{"formula": "corundum (alumina)", "case": "aluminum-site vanadium, spin state with total moment 1 μB for defect charge +1 and 2 μB for defect charge 0", "xc": "HISS", "remark": "such values missed their lab check", "ΔE_rel at q = +1, initial geometry q = 0 [eV]": 1.28, "Huang–Rhys factor S for relaxation in charge state +1 from the geometry of charge state 0": 15, "1D effective phonon energy ħΩ, charge +1, +1/0 CCD [meV]": 80, "ΔE_rel at q = 0, initial geometry q = +1 [eV]": 1.37, "Huang–Rhys factor S for relaxation in charge state 0 from the geometry of charge state +1": 16, "1D effective phonon energy ħΩ, charge 0, +1/0 CCD [meV]": 79}